First-principles data

At the r2SCAN+rVV10 level, the band of the antisymmetric N-C stretch of CH3 bonded to N (mixed with the rock of CH3 bonded to N; the higher in wavenumber of 2 such; 2 modes per cell) at the reacting site after the step O-Mo(NMe2)3* → O-MoH(NMe2)2* + MeN=CH2 (earlier: Mo(NMe2)4 binds at O-H and loses NMe2 as HNMe2) on hydroxylated α-cristobalite SiO2(101) (single silanols, 4.9 OH/nm²) (1.6 nm² per periodic cell) (remark: such values missed their lab check in r2SCAN+rVV10; the product may have lower forms) shows a harmonic wavenumber of the band's lowest mode of 1168 cm-1 and a harmonic wavenumber of the band's highest mode of 1181 cm-1.